Simulation summary

| compound | system | theory | remark | O 1s BE shift (initial state only) vs. mean O BE of the defect-free film [eV] | initial-state O 1s core-level binding energy shift relative to the same atom in the defect-free structure [eV] |
|---|---|---|---|---|---|
| amorphous InGaZnO4 cooled from the melt at 3 K/ps | O atom (bonded to 1 In, 1 Ga and 2 Zn; 3.11 Å from the defect) at an O vacancy (charge +2; the missing O was bonded to 1 In, 1 Ga and 1 Zn; nearest metals In at 2.1 Å, Ga at 2.4 Å, Zn at 2.7 Å, Ga at 3.6 Å and Ga at 3.7 Å) | r2SCAN | not checked against measurements; a learned potential made the glass; includes a lasting rearrangement of the glass; without the cell's charged background, about 0.2 eV higher per unit of positive charge; with the core hole its sign may differ | 0.47 | 0.00 |
| a-In-Ga-O (cation ratio In:Ga = 1:5) | O atom (bonded to 3 Ga; 2.50 Å from the defect) at interstitial H (charge -1; as H on metal; nearest metals Ga at 1.5 Å, Ga at 2.3 Å, Ga at 2.9 Å, Ga at 3.3 Å and In at 3.4 Å) | r2SCAN | not checked against measurements; a learned potential made the glass; usually not the lowest form at this charge; without the cell's charged background, about 0.2 eV higher per unit of positive charge; with the core hole its sign may differ | -0.18 | 0.02 |
| amorphous 2:1:3 indium-gallium-zinc oxide | O atom (bonded to 3 In and 1 Zn; 3.14 Å from the defect) at an O vacancy (charge 0; the missing O was bonded to 3 In; nearest metals In at 1.9 Å, In at 2.0 Å, In at 2.6 Å, Ga at 2.7 Å and Ga at 3.2 Å) | r2SCAN | not checked against measurements; a learned potential made the glass; with the core hole its sign may differ | 0.01 | -0.03 |
| a-Ga2O3 | O atom (bonded to 3 Ga; 3.49 Å from the defect) at interstitial H (charge -1; as H on metal; nearest metals Ga at 1.6 Å, Ga at 2.3 Å, Ga at 3.0 Å, Ga at 3.1 Å and Ga at 3.2 Å) | r2SCAN | not checked against measurements; a learned potential made the glass; usually not the lowest form at this charge; without the cell's charged background, about 0.2 eV higher per unit of positive charge; with the core hole its sign may differ | -0.54 | 0.17 |
| amorphous 2:3:1 indium-gallium-zinc oxide | O atom (bonded to 1 In and 2 Ga; 2.53 Å from the defect) at interstitial H (charge -1; as H on metal; nearest metals In at 1.9 Å, In at 2.0 Å, Ga at 3.0 Å, Ga at 3.2 Å and In at 3.4 Å) | r2SCAN | not checked against measurements; a learned potential made the glass; the structure isn't a minimum in HSE06; usually not the lowest form at this charge; without the cell's charged background, about 0.2 eV higher per unit of positive charge; with the core hole its sign may differ | -0.70 | -0.32 |
| amorphous 1:2:1 indium-gallium-zinc oxide | O atom (bonded to 2 Ga and 1 Zn; 3.34 Å from the defect) at an O vacancy (charge 0; the missing O was bonded to 1 In, 1 Ga and 1 Zn; nearest metals Ga at 1.6 Å, Zn at 1.8 Å, In at 2.5 Å, Zn at 3.2 Å and Ga at 3.3 Å) | r2SCAN | not checked against measurements; a learned potential made the glass; with the core hole its sign may differ | -0.39 | 0.09 |
| amorphous 3:2:1 indium-gallium-zinc oxide | O atom (bonded to 1 In, 1 Ga and 2 Zn; 2.82 Å from the defect) at interstitial H (charge +1; as a hydroxyl; nearest metals Zn at 2.4 Å, Ga at 2.5 Å, Zn at 2.5 Å, In at 2.9 Å and In at 3.1 Å) | r2SCAN | not checked against measurements; a learned potential made the glass; without the cell's charged background, about 0.2 eV higher per unit of positive charge; with the core hole its sign may differ | 0.27 | 0.40 |
| a-In-Ga-O (cation ratio In:Ga = 2:1) | O atom (bonded to 3 In and 1 Ga; 2.44 Å from the defect) at interstitial H (charge -1; as H on metal; nearest metals In at 1.9 Å, In at 1.9 Å, Ga at 2.6 Å, In at 3.2 Å and Ga at 3.3 Å) | r2SCAN | not checked against measurements; a learned potential made the glass; usually not the lowest form at this charge; includes a lasting rearrangement of the glass; without the cell's charged background, about 0.2 eV higher per unit of positive charge; with the core hole its sign may differ | -0.42 | -0.14 |
| a-In-Zn-O (cation ratio In:Zn = 1:2) | O atom (bonded to 4 Zn; to 3 Zn without the defect; 3.98 Å from the defect) at interstitial H (charge -1; as a hydroxyl; nearest metals Zn at 2.4 Å, Zn at 2.5 Å, Zn at 2.5 Å, Zn at 2.5 Å and In at 3.1 Å) | r2SCAN | not checked against measurements; a learned potential made the glass; it may ionize in a larger cell; metals trap two of the electrons, and in HSE06 such forms are almost never as stable as charge +1; includes a lasting rearrangement of the glass; without the cell's charged background, about 0.2 eV higher per unit of positive charge; with the core hole its sign may differ | -0.61 | 0.24 |
| a-In-Zn-O (cation ratio In:Zn = 2:1) | O atom (bonded to 2 In and 2 Zn; 3.82 Å from the defect) at interstitial H (charge -1; as a hydroxyl; nearest metals Zn at 2.3 Å, In at 2.5 Å, In at 2.7 Å, In at 2.8 Å and In at 2.9 Å) | r2SCAN | not checked against measurements; a learned potential made the glass; it may ionize in a larger cell; metals trap two of the electrons, and in HSE06 such forms are almost never as stable as charge +1; without the cell's charged background, about 0.2 eV higher per unit of positive charge; with the core hole its sign may differ | 0.28 | 0.14 |
| a-Ga-Zn-O (cation ratio Ga:Zn = 5:1) | O atom (bonded to 3 Ga; 2.40 Å from the defect) at an O vacancy (charge +2; the missing O was bonded to 3 Ga; nearest metals Ga at 1.9 Å, Ga at 2.6 Å, Ga at 2.8 Å, Ga at 3.0 Å and Ga at 3.0 Å) | r2SCAN | not checked against measurements; a learned potential made the glass; includes a lasting rearrangement of the glass; without the cell's charged background, about 0.2 eV higher per unit of positive charge; with the core hole its sign may differ | -0.03 | -0.01 |
| a-In-Ga-O (cation ratio In:Ga = 1:2) | O atom (bonded to 3 Ga; 3.84 Å from the defect) at an O vacancy holding two H (charge +2; as one H on metal and a hydroxyl; the missing O was bonded to 2 Ga; nearest metals Ga at 1.8 Å, Ga at 2.0 Å, Ga at 2.7 Å, In at 3.3 Å and In at 3.5 Å) | r2SCAN | not checked against measurements; a learned potential made the glass; without the cell's charged background, about 0.2 eV higher per unit of positive charge; with the core hole its sign may differ | 0.28 | 0.01 |
| amorphous 1:4:1 indium-gallium-zinc oxide | O atom (bonded to 1 Ga and 3 Zn; to 1 Ga and 2 Zn without the defect; 3.11 Å from the defect) at an O vacancy (charge +2; the missing O was bonded to 1 In, 1 Ga and 1 Zn; nearest metals Ga at 2.0 Å, Zn at 2.3 Å, In at 2.8 Å, Ga at 3.1 Å and Zn at 3.1 Å) | r2SCAN | not checked against measurements; a learned potential made the glass; includes a lasting rearrangement of the glass; without the cell's charged background, about 0.2 eV higher per unit of positive charge; with the core hole its sign may differ | 0.22 | 0.29 |
| a-Ga-Zn-O (cation ratio Ga:Zn = 1:2) | O atom (bonded to 2 Ga and 1 Zn; 2.67 Å from the defect) at an O vacancy with one H 3.8 Å away (charge -1; as H on metal; the missing O was bonded to 2 Ga and 1 Zn; the metals nearest to the vacant site are Zn at 1.7 Å, Ga at 1.8 Å, Zn at 2.1 Å, Zn at 2.4 Å and Zn at 2.8 Å) | r2SCAN | not checked against measurements; a learned potential made the glass; metals trap two of the electrons, and in HSE06 such forms are almost never as stable as charge +1; without the cell's charged background, about 0.2 eV higher per unit of positive charge; with the core hole its sign may differ | -0.02 | -0.30 |
| a-In-Zn-O (cation ratio In:Zn = 1:3) | O atom (bonded to 4 Zn; 3.26 Å from the defect) at an O vacancy with one H 3.0 Å away (charge -1; as H on metal; the missing O was bonded to 1 In and 3 Zn; the metals nearest to the vacant site are Zn at 1.4 Å, Zn at 1.5 Å, In at 2.1 Å, Zn at 2.5 Å and Zn at 3.2 Å) | r2SCAN | not checked against measurements; a learned potential made the glass; it may ionize in a larger cell; metals trap two of the electrons, and in HSE06 such forms are almost never as stable as charge +1; without the cell's charged background, about 0.2 eV higher per unit of positive charge; with the core hole its sign may differ | 0.41 | -0.19 |
| a-In-Ga-O (cation ratio In:Ga = 1:1) | O atom (bonded to 3 In and 1 Ga; 3.65 Å from the defect) at an O vacancy with one H 3.2 Å away (charge -1; as H on metal; the missing O was bonded to 1 In and 2 Ga; the metals nearest to the vacant site are In at 1.7 Å, Ga at 1.7 Å, Ga at 2.2 Å, Ga at 2.6 Å and Ga at 3.5 Å) | r2SCAN | not checked against measurements; a learned potential made the glass; metals trap two of the electrons, and in HSE06 such forms are almost never as stable as charge +1; includes a lasting rearrangement of the glass; without the cell's charged background, about 0.2 eV higher per unit of positive charge; with the core hole its sign may differ | 0.24 | -0.14 |
| amorphous Ga-Zn oxide (Ga:Zn = 2:1) | O atom (bonded to 2 Ga and 1 Zn; 2.32 Å from the defect) at an O vacancy with one H 2.3 Å away (charge -1; as H on metal; the missing O was bonded to 2 Ga and 1 Zn; the metals nearest to the vacant site are Zn at 1.2 Å, Ga at 1.7 Å, Ga at 2.5 Å, Ga at 3.0 Å and Ga at 3.1 Å) | r2SCAN | not checked against measurements; a learned potential made the glass; metals trap two of the electrons; without the cell's charged background, about 0.2 eV higher per unit of positive charge; with the core hole its sign may differ | -0.22 | -0.47 |
| amorphous 3:1:1 indium-gallium-zinc oxide | O atom (bonded to 3 In and 1 Ga; 3.91 Å from the defect) at an O vacancy holding one H (charge +1; as H on metal; the missing O was bonded to 4 In; nearest metals In at 2.1 Å, In at 2.2 Å, In at 2.6 Å, In at 2.6 Å and In at 3.7 Å) | r2SCAN | not checked against measurements; a learned potential made the glass; without the cell's charged background, about 0.2 eV higher per unit of positive charge; with the core hole its sign may differ | 0.29 | 0.01 |
| amorphous Ga-Zn oxide (Ga:Zn = 1:1) | O atom (bonded to 2 Ga and 1 Zn; 1.61 Å from the defect) at interstitial H (charge -1; as a hydroxyl; nearest metals Zn at 2.2 Å, Zn at 2.4 Å, Ga at 2.5 Å, Ga at 3.0 Å and Ga at 3.0 Å) | r2SCAN | not checked against measurements; a learned potential made the glass; metals trap two of the electrons; includes a lasting rearrangement of the glass; without the cell's charged background, about 0.2 eV higher per unit of positive charge; with the core hole its sign may differ | -0.23 | 0.30 |
| a-In-Ga-O (cation ratio In:Ga = 3:1) | O atom (bonded to 4 In; 2.97 Å from the defect) at interstitial H (charge +1; as a hydroxyl; nearest metals Ga at 2.2 Å, In at 2.6 Å, In at 2.6 Å, In at 2.7 Å and In at 2.7 Å) | r2SCAN | not checked against measurements; a learned potential made the glass; without the cell's charged background, about 0.2 eV higher per unit of positive charge; with the core hole its sign may differ | 0.45 | 0.24 |
| amorphous 1:1:2 indium-gallium-zinc oxide | O atom (bonded to 1 In, 1 Ga and 1 Zn; 3.34 Å from the defect) at an O vacancy (charge 0; the missing O was bonded to 2 In, 1 Ga and 1 Zn; nearest metals Ga at 1.6 Å, In at 1.9 Å, Zn at 2.3 Å, In at 2.7 Å and Ga at 3.0 Å) | r2SCAN | not checked against measurements; a learned potential made the glass; includes a lasting rearrangement of the glass; with the core hole its sign may differ | -0.10 | -0.04 |